Computed values

Crystal & Symmetry & expt. & Theory & Remark & Energy of formation [eV/atom] \\
\hline
Ca1 O6 Pb1 Sn1 Sr1 & Pc & - & optB86b-vdW & doubtful: it includes the strain energy of another functional's geometry & -2.24 \\
Sn3ZnSSe3 & R3m & - & vdW-DF2 & doubtful: it relaxed to a cell whose proportions differ from the given one's by over 8% & -0.51 \\
CaMg$_{2}$Zn$_{3}$ & P4/mmm, No. 123 & - & r2SCAN & - & -0.14 \\
GaAl$_{4}$As$_{4}$Sb & I-4m2, No. 119 & - & PBEsol & - & -0.33 \\
Li$_{2}$InAlSeS$_{3}$ & P1, No. 1 & - & vdW-DF2 & - & -1.35 \\
TiNb$_{3}$B$_{4}$ & Cm, No. 8 & - & HSE06 & - & -0.95 \\
Pt9Al2Ga & P-3m1 & - & AM05 & - & -0.62 \\
Al$_{4}$S$_{4}$TeSe & Imm2, No. 44 & - & LDA & - & -1.03 \\
Pb3GeS3Se & R3m & - & r2SCAN & - & -0.52 \\
Co$_{7}$Ag & Fm-3m, No. 225 & - & r2SCAN & - & 0.21 \\
OsPt4 & I4/m & - & RPA@r²SCAN & - & 0.06 \\
AlBNP & Pmc21 & - & PBEsol & - & -0.63 \\
Li$_{2}$Ba$_{2}$ZrSeS$_{4}$ & C2/m, No. 12 & - & LDA & doubtful: it includes the strain energy of another functional's geometry & -1.82 \\
HfScCu & P4/nmm, No. 129 & - & revTPSS & doubtful: it includes the strain energy of another functional's geometry & -0.11 \\
Zr$_{4}$RhCu & Cmmm, No. 65 & - & LDA & - & -0.36 \\
Ti$_{6}$PtAg & Pm-3, No. 200 & - & PET-OMAD-S (machine-learned potential) & - & -0.34 \\
Li$_{2}$BaTiO$_{4}$ & I-42m, No. 121 & - & PBEsol & - & -2.74 \\
BaAl$_{2}$O$_{4}$ & Ama2, No. 40 & BaAl2O4 (P63): formation enthalpy = -2326 kJ/mol, or -3.444 eV/atom & HSE06 & - & -3.17 \\
MgAl$_{8}$ & I4/mmm, No. 139 & - & HSE06 & - & 0.01 \\
KTlSr2Br6 & R3 & - & HSE06 & - & -2.00 \\
Sc$_{4}$HfZrIn$_{2}$ & I4/mmm, No. 139 & - & LAK & doubtful: it includes the strain energy of another functional's geometry & -0.24 \\
TaTiW & Imma & - & SCAN & doubtful: it includes the strain energy of another functional's geometry & 0.00 \\
Nb3Pd & Pm-3n & - & LDA & - & -0.18 \\
Sn3P4 & P-43m & - & PET-OMat-S (machine-learned potential) & - & 0.05 \\
AlNbO$_{4}$ & F-43m, No. 216 & - & PBEsol & - & -2.84 \\
MgZr$_{2}$Ir$_{3}$ & P4/mmm, No. 123 & - & PBEsol & - & -0.71 \\
CsPbBiCl$_{6}$ & P312, No. 149 & - & PBEsol & - & -1.35 \\
Zr$_{4}$Te$_{3}$Se & C2, No. 5 & - & PBEsol & - & -1.07 \\
BaSrFeTaO6 & F-43m & - & r2SCAN & not the ground state & -2.92 \\
CaLi2SiSTe3 & Cm & - & PBEsol & - & -0.92 \\
Hf4SeS & P-6m2 & - & revTPSS & - & -0.98 \\
Zn$_{5}$S$_{4}$Te & R3m, No. 160 & - & HSE06 & doubtful: it includes the strain energy of another functional's geometry & -0.82 \\